Zr2ZnAs (P21/m), (100) surface by PET-MAD, on structures that it relaxed and DFT didn't (remark: on (100), next to Zn and Zr) => dissociative adsorption energy of CO with fragments on neighboring sites, relaxed and evaluated with a machine-learned potential -3.27 eV
TiWB (Cmcm, #63), (010) slab by PET-MAD, on structures that it relaxed and DFT didn't (remark: on the Ti side of (010), next to B and Ti) => dissociative adsorption energy of CO with fragments on neighboring sites, relaxed and evaluated with a machine-learned potential -5.21 eV